Computed values

NbTa2CN2 (P-6m2) by PET-OMat-S (machine-learned potential) => elastic stiffness constant C44 170.8 GPa, VRH Poisson's ratio 0.241, polycrystalline P-wave velocity 6.838 km s⁻¹, S-wave velocity of the polycrystalline material 3.994 km s⁻¹, Debye temperature ΘD from the average sound velocity 589.5 K
Au2InSn (P-6m2) by MACE-MPA-0 (machine-learned potential) => elastic stiffness constant C44 18.03 GPa, VRH Poisson's ratio 0.407, polycrystalline P-wave velocity 2.779 km s⁻¹, S-wave velocity of the polycrystalline material 1.099 km s⁻¹, Debye temperature ΘD from the average sound velocity 129.4 K